Calculations on CsCl-type InRh (Pm-3m) with r2SCAN meta-GGA yield a heat of formation of -0.52 eV per atom.

Calculations on Pb2HF10P (P-1) with HSE06 hybrid DFT yield a calculated lowest direct bandgap of 6.97 eV.

With r²SCAN+U, we obtain for MoAgF4 (I41md) a weak magnetisation μ0M of 2.2 mT.

Calculations on TeSe2 (C2/m) with r²SCAN+D4 yield a calculated monolayer E_g,dir − E_g of 0.37 eV, a monolayer ionization potential of 5.49 eV, a vacuum level difference across the freestanding monolayer of 0.00 eV, a calculated band gap shift of the free-standing single layer relative to the bulk of 1.23 eV and an areal magnetization of an isolated monolayer of 0 μB per nm².

With r²SCAN+rVV10, we obtain for BaCs2Br4 (Cc) a net spin moment of 0.00 Bohr magnetons per atom.

Calculations on Cs3NiO4 (P-1) with r²SCAN+U (remark: the magnetic order is undecided) yield a largest atomic magnetic moment of 0.73 Bohr magnetons, a μ_0M_s of 0.07 T, an absolute DOS spin polarization at E_F of 100 % and an energy of the lowest non-ferromagnetic order relative to the ferromagnetic state of 2 meV per magnetic atom.

Calculations on Li3Ca4C7N5 (Cm) with r2SCAN meta-GGA yield a V/N of 12.9 Å³ per atom.

With r2SCAN meta-GGA, we obtain for Pt2ZrAl (Fm-3m) a net spin moment of 0.00 Bohr magnetons per atom.